First-principles data

| Compound | Symmetry | Case | Method | Remark | Result |
|---|---|---|---|---|---|
| Ba2YReO6 | Fm-3m | (100) surface | r²SCAN | on the BaO side of (100), with the saddle 0.10 eV below the gas | barrier to splitting gaseous H2 in r2SCAN 0 eV |
| TaCo2SbO6 | R3 | - | r²SCAN+U+rVV10 | - | volume 11.6 Å³/atom |